Simulation summary

a-HfO2 (6.7 OH/nm²), surface O atom (bonded to Hf, and to Si of the adsorbate; accepting an H bond from O; 1.0 Å below the adsorbate-free surface's top heavy atom) beside reacted SiI4 (split into I3Si (on O) and I (on Hf)), areal coverage of 0.84 per square nanometer | r2SCAN+rVV10 (remark: one small patch, and a learned potential made the glass; other products may be lower) | bond distance R(O–Hf) 2.14 Å | distance from surface O to the bonded Si atom of the adsorbate 1.61 Å | H···acceptor distance of the hydrogen bond accepted from O 1.66 Å